First-principles data

Crystal  Symmetry  Theory  Result
MnMg2Se3  Imm2, No. 44  r²SCAN+rVV10  rms displacement along one axis at 298 K (Mg) 0.129 Å; rms displacement along one axis at 298 K (Mn) 0.129 Å; rms displacement along one axis at 298 K (Se) 0.121 Å
ZnMg2S3  Cc, No. 9  DFT (r2SCAN)  rms displacement along one axis at 298 K (Mg) 0.109 Å; rms displacement along one axis at 298 K (Zn) 0.108 Å; rms displacement along one axis at 298 K (S) 0.100 Å
KVH2P2O6  Cmc21, No. 36  r²SCAN+U  rms displacement along one axis at 298 K (K) 0.139 Å; rms displacement along one axis at 298 K (V) 0.083 Å; rms displacement along one axis at 298 K (H) 0.160 Å; rms displacement along one axis at 298 K (P) 0.081 Å; rms displacement along one axis at 298 K (O) 0.120 Å
V3WSe8  Cm  r²SCAN+rVV10  rms displacement along one axis at 298 K (V) 0.081 Å; rms displacement along one axis at 298 K (W) 0.076 Å; rms displacement along one axis at 298 K (Se) 0.084 Å
CuSi2P3  Imm2, No. 44  DFT (r2SCAN)  rms displacement along one axis at 298 K (Cu) 0.090 Å; rms displacement along one axis at 298 K (Si) 0.076 Å; rms displacement along one axis at 298 K (P) 0.076 Å
Ag2CuPO4  P1  DFT (r2SCAN)  rms displacement along one axis at 298 K (Ag) 0.139 Å; rms displacement along one axis at 298 K (Cu) 0.109 Å; rms displacement along one axis at 298 K (P) 0.093 Å; rms displacement along one axis at 298 K (O) 0.127 Å
HgCu2SiTe2Se2  Fmm2, No. 42  r²SCAN+rVV10  rms displacement along one axis at 298 K (Cu) 0.139 Å; rms displacement along one axis at 298 K (Hg) 0.170 Å; rms displacement along one axis at 298 K (Si) 0.099 Å; rms displacement along one axis at 298 K (Te) 0.109 Å; rms displacement along one axis at 298 K (Se) 0.112 Å
CdCu2SiSe3S  Cm, No. 8  DFT (r2SCAN)  rms displacement along one axis at 298 K (Cu) 0.134 Å; rms displacement along one axis at 298 K (Cd) 0.128 Å; rms displacement along one axis at 298 K (Si) 0.089 Å; rms displacement along one axis at 298 K (Se) 0.100 Å; rms displacement along one axis at 298 K (S) 0.100 Å
Ga2TeS2  Cc, No. 9  r²SCAN+rVV10  rms displacement along one axis at 298 K (Ga) 0.108 Å; rms displacement along one axis at 298 K (Te) 0.104 Å; rms displacement along one axis at 298 K (S) 0.120 Å
SnBaS2  Pm, No. 6  r²SCAN+rVV10  rms displacement along one axis at 298 K (Ba) 0.102 Å; rms displacement along one axis at 298 K (Sn) 0.115 Å; rms displacement along one axis at 298 K (S) 0.112 Å
Cu2MgSiSe2S2  Fmm2  DFT (r2SCAN)  rms displacement along one axis at 298 K (Cu) 0.128 Å; rms displacement along one axis at 298 K (Mg) 0.118 Å; rms displacement along one axis at 298 K (Si) 0.087 Å; rms displacement along one axis at 298 K (Se) 0.097 Å; rms displacement along one axis at 298 K (S) 0.096 Å
rhabdophane-type CePO4  -  r²SCAN+U  rms displacement along one axis at 298 K (Ce) 0.075 Å; rms displacement along one axis at 298 K (P) 0.078 Å; rms displacement along one axis at 298 K (O) 0.103 Å